Calculated properties

| Compound | Space group | System | Method | Remark | Result |
|---|---|---|---|---|---|
| monoclinic HfO2 | P21/c | interstitial Co, net spin 1 μB at charge +2 and 2 μB at charge +1 | DFT-HSE06 | a lower electronic state was found; the host also self-traps holes; such barriers missed their lab check, and real ones can be far lower | classical hole capture barrier at charge +1 from the configuration coordinate diagram 0.63 eV; ΔE_b for h⁺ capture (Marcus), initial charge state +1 0.57 eV |
| gallium(III) nitride | - | Ir_{i}, net magnetization 1 μB (q = 0), 0 μB (q = -1) | DFT-r2SCAN | such barriers missed their lab check, and real ones can be far lower | classical electron trapping barrier from configuration-coordinate potential energy curves, defect charge 0 before capture 0.02 eV; non-radiative electron-capture barrier by Marcus theory, starting from charge state 0 0.02 eV; ΔE_b for h⁺ capture (Marcus), initial charge state -1 1.00 eV |
| zinc-blende GaAs | F-43m | Mn on Ga's site, net spin 4 μB at charge 0 and 5 μB at charge -1 | DFT-r2SCAN | depends on the cell's size; such barriers missed their lab check, and real ones can be far lower | classical electron trapping barrier from configuration-coordinate potential energy curves, defect charge 0 before capture 1.60 eV; ΔE_b for h⁺ capture (Marcus), initial charge state -1 0.06 eV |
| monoclinic gallium(III) oxide | - | Te_{O}, 3-fold Ga-coordinated O site, mean distance 1.91 Å, total magnetic moment 1 μB for q = +1 and 0 μB for q = 0 | HISS | one charge is never the lowest (negative U); the host also self-traps holes; from an extrapolated curve; such barriers missed their lab check, and real ones can be far lower | classical hole capture barrier at charge 0 from the configuration coordinate diagram 0.77 eV |
| beta-silicon nitride | - | N_{i}, net magnetization 1 μB (q = 0), 0 μB (q = -1), metastable geometry for q = -1 | DD-r2SCAN | such barriers missed their lab check, and real ones can be far lower | classical electron trapping barrier from configuration-coordinate potential energy curves, defect charge 0 before capture 1.84 eV; non-radiative electron-capture barrier by Marcus theory, starting from charge state 0 1.48 eV; classical hole capture barrier at charge -1 from the configuration coordinate diagram 1.50 eV; ΔE_b for h⁺ capture (Marcus), initial charge state -1 1.42 eV |
| low quartz (silicon dioxide) | - | Fe_{i}, net magnetization 3 μB (q = -1), 2 μB (q = -2), metastable geometry for q = -2 | DFT-HSE06 | one vibration describes it poorly; such barriers missed their lab check, and real ones can be far lower | classical electron trapping barrier from configuration-coordinate potential energy curves, defect charge -1 before capture 0.95 eV |
| IGZO | P2/m | S_{O}, ordered-cation cell, O site, neighbours 2 Ga + 2 Zn, d_avg = 2.03 Å, M = 0 μB (q = +2), M = 1 μB (q = +1), metastable at q = +2 | HISS | one charge is never the lowest (negative U); a lower electronic state was found; one vibration describes it poorly; such barriers missed their lab check, and real ones can be far lower | classical hole capture barrier at charge +1 from the configuration coordinate diagram 0.35 eV |
| zircon-type hafnium orthosilicate | - | Al_{Si}, net magnetization 2 μB (q = +1), 1 μB (q = 0) | DD-r2SCAN | the same atoms are lower as another defect; the carrier changes its orbital on the way; from an extrapolated curve; such barriers missed their lab check, and real ones can be far lower | classical hole capture barrier at charge 0 from the configuration coordinate diagram 0.02 eV; ΔE_b for h⁺ capture (Marcus), initial charge state 0 0.02 eV |
| 4H-silicon carbide | P63mc | Co_{i}, net magnetization 1 μB (q = 0), 0 μB (q = -1) | DFT-HSE06 | one charge is never the lowest (negative U); such barriers missed their lab check, and real ones can be far lower | classical electron trapping barrier from configuration-coordinate potential energy curves, defect charge 0 before capture 0.51 eV; non-radiative electron-capture barrier by Marcus theory, starting from charge state 0 0.42 eV; ΔE_b for h⁺ capture (Marcus), initial charge state -1 2.12 eV |
| MgO | Fm-3m | P on O's site, net spin 2 μB at charge +1 and 1 μB at charge 0 | DD-r2SCAN | the carrier changes its orbital on the way; from an extrapolated curve; such barriers missed their lab check, and real ones can be far lower | classical hole capture barrier at charge 0 from the configuration coordinate diagram 0.99 eV |
| wurtzite AlN | P63mc | C on N's site, net spin 1 μB at charge +4 and 0 μB at charge +3 | DFT-HSE06 | it has rearranged away from the named sites; one charge is never the lowest (negative U); an unsure charge correction; such barriers missed their lab check, and real ones can be far lower | classical hole capture barrier at charge +3 from the configuration coordinate diagram 0.15 eV; ΔE_b for h⁺ capture (Marcus), initial charge state +3 0.13 eV |
| monoclinic zirconium dioxide | - | Te_{O}, 4-fold Zr-coordinated O site, mean distance 2.21 Å, total magnetic moment 0 μB for q = +4 and 1 μB for q = +3 | DFT-r2SCAN | it has rearranged away from the named sites; one charge is never the lowest (negative U); from an extrapolated curve; such barriers missed their lab check, and real ones can be far lower | classical electron trapping barrier from configuration-coordinate potential energy curves, defect charge +4 before capture 0.15 eV |